Simulation summary

1. (010) MoRuAl<sub>4</sub> surface [Cmmm, No. 65], 4.2 Å film: vdW-DF-cx density of electronic states g(E) within roughly 0.2 eV on either side of the Fermi level 0.164 states/eV per atom
2. Ge2SnTe4 [C2/m], (110) surface, 15.5 Å film: MS1 density of electronic states g(E) within roughly 0.2 eV on either side of the Fermi level 0.316 states/eV per atom
3. (010) AuAl surface [Pnma, No. 62], 5.3 Å film: r²SCAN+SOC density of electronic states g(E) within roughly 0.2 eV on either side of the Fermi level 0.288 states/eV per atom
4. (11-20) Cr<sub>3</sub>N surface [P6<sub>3</sub>22, No. 182], 4.6 Å film: r²SCAN density of electronic states g(E) within roughly 0.2 eV on either side of the Fermi level 0.792 states/eV per atom
5. (10-10) CaPt<sub>2</sub> surface [P6<sub>3</sub>/mmc, No. 194], 4.6 Å film: GGA-PBEsol density of electronic states g(E) within roughly 0.2 eV on either side of the Fermi level 0.957 states/eV per atom
6. (001) FeNiSe<sub>4</sub> surface [P2<sub>1</sub>/c, No. 14], 11.5 Å film: BEEF-vdW density of electronic states g(E) within roughly 0.2 eV on either side of the Fermi level 0.521 states/eV per atom, spin polarisation of the electronic states near the Fermi level 6.77 %, maximum local spin moment 0.599 μ_B
7. La5AgIn4 [P4/mmm]: BEEF-vdW density of electronic states g(E) within roughly 0.2 eV on either side of the Fermi level 0.911 states/eV per atom
8. (100) MoAl surface [P4/nmm, No. 129], 6.4 Å film: WC density of electronic states g(E) within roughly 0.2 eV on either side of the Fermi level 0.889 states/eV per atom
9. CuSbSe [Pmn21]: r²SCAN density of electronic states g(E) within roughly 0.2 eV on either side of the Fermi level 0.330 states/eV per atom
10. (001) Zr<sub>8</sub>CN<sub>2</sub> surface [C2/m, No. 12], 9.7 Å film: HSE density of electronic states g(E) within roughly 0.2 eV on either side of the Fermi level 0.789 states/eV per atom
11. PtPd2Ni4 [R3m], (11-20) surface, 4.0 Å film: GGA-PBEsol density of electronic states g(E) within roughly 0.2 eV on either side of the Fermi level 1.817 states/eV per atom, spin polarisation of the electronic states near the Fermi level -71.75 %, maximum local spin moment 0.926 μ_B
12. Ni5Al [P-62m], (10-10) surface, 7.4 Å film: DFT-LDA density of electronic states g(E) within roughly 0.2 eV on either side of the Fermi level 1.609 states/eV per atom, spin polarisation of the electronic states near the Fermi level -54.15 %, maximum local spin moment 0.352 μ_B
13. ScAuGa [P63/mmc]: r²SCAN+SOC density of electronic states g(E) within roughly 0.2 eV on either side of the Fermi level 0.515 states/eV per atom
14. Sr<sub>2</sub>YS<sub>3</sub> [P-3m1, No. 164]: GGA-PBEsol density of electronic states g(E) within roughly 0.2 eV on either side of the Fermi level 0.243 states/eV per atom, Hill shear modulus 43.50 GPa, Young's modulus (Voigt–Reuss–Hill average) 107.5 GPa, c<sub>11</sub> 121.5 GPa, c<sub>12</sub> 33.05 GPa, c<sub>13</sub> 46.82 GPa
15. (11-20) Fe<sub>2</sub>CoNi<sub>3</sub> surface [P-3m1, No. 164], 7.4 Å film: r²SCAN density of electronic states g(E) within roughly 0.2 eV on either side of the Fermi level 0.886 states/eV per atom, spin polarisation of the electronic states near the Fermi level -67.44 %, maximum local spin moment 3.250 μ_B
16. (010) Hf<sub>2</sub>Ta<sub>3</sub>Si<sub>4</sub> surface [P2<sub>1</sub>/c, No. 14], 10.2 Å film: HISS (remark: doubtful: the average over energy may be far from the value at the Fermi level itself, and can even change the other way) density of electronic states g(E) within roughly 0.2 eV on either side of the Fermi level 0.293 states/eV per atom